optB88-vdW//rev-vdW-DF2 gives the overall reaction Ni(PF$_3$)$_4$ (g) + 2SiHCl$_3$ (g) + 2H$_2$ (g) → NiSi$_2$ (s) + 4PF$_3$ (g) + 6HCl (g) (remark: this method missed its lab check, putting depositions too far uphill) a thermodynamic driving force as ΔG of reaction at 400 °C, each gas at 1 bar of 0.38 eV. optB88-vdW//rev-vdW-DF2 predicts that the reaction 1/2 [RuF5]2(g) + 5/4 SiH4(g) → Ru(s) + 5/4 SiF4(g) + 5/2 H2(g) (remark: this method missed its lab check, putting depositions too far uphill) has a thermodynamic driving force as ΔG of reaction at 200 °C, each gas at 1 bar of -10.87 eV, a thermodynamic driving force as ΔG of reaction at 300 °C, each gas at 1 bar of -11.09 eV and a thermodynamic driving force as ΔG of reaction at 400 °C, each gas at 1 bar of -11.30 eV.